DFT results

According to HSE, MnAmTeO6 in C2/c has a size of the largest magnetic moment inside any americium atomic sphere of 5.41 Bohr magnetons and a size of the largest magnetic moment inside any manganese atomic sphere of 3.37 Bohr magnetons.